DFT results

[DFT (r2SCAN)] cubic FeIr in Pm3̄m: maximum local magnetic moment = 3.35 μB, saturation magnetization = 0.00 T, modulus of the electron spin polarization P(E_F) = 0.00 %, energy of the lowest non-ferromagnetic order relative to the ferromagnetic state = -138 meV per magnetic atom
[DFT (r2SCAN)] Y8CP6 in Fm-3m: maximum local magnetic moment = 0.03 μB, modulus of the electron spin polarization P(E_F) = 7 %
[r²SCAN+rVV10] tetragonal AlCo₂Ge₂ in P4̄c2: maximum local magnetic moment = 0.60 μB, saturation magnetization = 0.17 T, modulus of the electron spin polarization P(E_F) = 93 %, energy of the lowest non-ferromagnetic order relative to the ferromagnetic state = 26 meV per magnetic atom
[r²SCAN+U] orthorhombic LiNiO₄Sb in Pmc2₁: maximum local magnetic moment = 1.70 μB, saturation magnetization = 0.00 T, energy of the lowest non-ferromagnetic order relative to the ferromagnetic state = -2 meV per magnetic atom